- Sr4GaSn (space group C2/c): r²SCAN mean atoms-in-molecules (AIM) basin volume for Sr 27.4 Å^3, mean atoms-in-molecules (AIM) basin volume for Ga 56.8 Å^3, mean atoms-in-molecules (AIM) basin volume for Sn 76.7 Å^3
- B3IrNb (space group Cmcm): r²SCAN mean atoms-in-molecules (AIM) basin volume for Nb 11.2 Å^3, mean atoms-in-molecules (AIM) basin volume for Ir 14.5 Å^3, mean atoms-in-molecules (AIM) basin volume for B 7.4 Å^3
- Al2Ba5Si7 (space group C2/m): r²SCAN mean atoms-in-molecules (AIM) basin volume for Ba 29.0 Å^3, mean atoms-in-molecules (AIM) basin volume for Al 13.9 Å^3, mean atoms-in-molecules (AIM) basin volume for Si 31.6 Å^3
- Na8PbSi6O18 (space group R-3m): r²SCAN mean atoms-in-molecules (AIM) basin volume for Na 8.4 Å^3, mean atoms-in-molecules (AIM) basin volume for Pb 13.3 Å^3, mean atoms-in-molecules (AIM) basin volume for Si 2.8 Å^3, mean atoms-in-molecules (AIM) basin volume for O 17.1 Å^3